crystal, space group, case, theory, remark, ΔE_sub [eV]
SrRuSn3, I4mm, "Pb_{Sn} center (6-fold site), 1 in 15", MS-PBEl, doubtful: it includes the strain energy of another functional's geometry, 0.52
D019 Ti3Sn, -, "Ta_{Sn} center, 1 in 6", DFT (LDA), doubtful: it includes the strain energy of another functional's geometry, 2.01
LaIr3Ni2, P6/mmm, "Pd_{Ni} center, 1 in 12", DFT (r2SCAN), -, 0.22
CaAuBi, Cmc2_1, "Pb_{Au} center, 1 in 8", hybrid DFT (HSE06), -, 2.16
Nb4Al2CN, P-3m1, "Bi substituting for Nb (next to 3 C), 1 in 16", DFT (PBEsol), -, 5.36
BaTeSe2, P4mm, "Y_{Ba} center, 1 in 8", rev-vdW-DF2, doubtful: it includes the strain energy of another functional's geometry, 1.01
IrGe4, P3_121, "As_{Ge} center (site 2 of 3), 1 in 24", DFT (r2SCAN), -, -0.21
In2Ga4AsSb5, P3m1, "Se_{Sb} center (site 3 of 5), 1 in 15", DFT (PBEsol), doubtful, -0.66
Ba6Pt2PdAu, R3, "Cu_{Pt} center (site 1 of 2), 1 in 6", hybrid DFT (HSE06), -, 1.85
Sn5Te6, C2/m, "P_{Te} center (site 1 of 3), 1 in 18", rVV10, -, 0.95
A15 Nb3Si, Pm-3n, "Cd_{Si} center, 1 in 8", DFT (PBEsol), -, 2.42
AlB2-type titanium diboride, -, "O_{B} center, 1 in 16", DFT (PBEsol), -, 2.63
La5SnTe4, I4/m, "Y_{La} center (next to 1 Sn and 5 Te), 1 in 15", DFT (PBEsol), -, 0.38
Rb2SrCdAs2, P-4m2, "Li_{Cd} center, 1 in 4", SOGGA, doubtful: it includes the strain energy of another functional's geometry, 0.60
Y6RhZn5, C2/m, "Au_{Zn} center (next to 8 Y and 6 Zn), 1 in 15", hybrid DFT (HSE06), -, -0.95
fergusonite lutetium niobate, -, "Gd_{Lu} center, 1 in 4", MS-B86bl, doubtful: it includes the strain energy of another functional's geometry, -0.04
anti-bixbyite zinc nitride, -, "As_{N} center (site 2 of 2), 1 in 16", MS0, doubtful: it includes the strain energy of another functional's geometry, 0.73
A15 Mo3Pt, -, "Co_{Pt} center, 1 in 8", MACE-MPA-0 (machine-learned potential), -, 0.81
Ba3SrPt, R-3m, "La_{Sr} center, 1 in 7", hybrid DFT (HSE06), -, 1.07
SrAu2Cu, R-3m, "Ni_{Cu} center, 1 in 8", PET-OMat-S (machine-learned potential), -, 0.38
TiV7, R-3m, "Mo substituting for Ti, 1 in 4", DFT (r2SCAN), doubtful: it includes the strain energy of another functional's geometry, -0.76
yttrium ruthenate pyrochlore, -, "Sn_{Y} center, 1 in 8", DFT (LDA), "doubtful: the cells may be in different spin or electronic states, so their differences needn't come from the stated change", 5.49
HfTaGaC, P-3m1, "Ge_{Ga} center, 1 in 8", hybrid DFT (HSE06), -, -0.04
Ga4Al2PAs5, R3, "Se_{As} center (site 2 of 3), 1 in 20", SevenNet-l3i5 (machine-learned potential), -, -0.49